Simulation summary

Within r2SCAN+rVV10, a free-standing (111) slab of nonpolar orthorhombic (Pbcn) Hf0.5Zr0.5O2 with 5 cation layers (Miller indices referred to a 4.9 × 5.7 × 5.2 Å cell, alternating Hf and Zr planes, 2 H2O adsorbed per 48 Å² cell on each surface) (remark: not checked against measurements) is found to have a surface stress component parallel to the 7.18 Å lattice vector (positive = tensile) of 1.40 N/m, a surface stress ⊥ 7.18 Å cell edge (+ tensile, − compressive) of 0.64 N/m and an absolute shear surface stress along the 7.18 Å lattice vector of 0.70 N/m.